Simulation summary

According to r²SCAN+rVV10, the band of the symmetric C-H stretch of CH3 bonded to O (one mode per cell) at the reacting site after the step O-H* + SiMe3(OMe) → O-SiMe2(OMe)* + CH4 on a-SiO₂ surface at a coverage of 4.1 OH/nm² (1.5 nm² cell) (remark: one small patch, and a learned potential made the glass; the product may have lower forms) has an average length of the stretching bonds of 1.093 angstrom and a k∥ (Cartesian, interatomic, along the bond) of 30.0 eV/Å².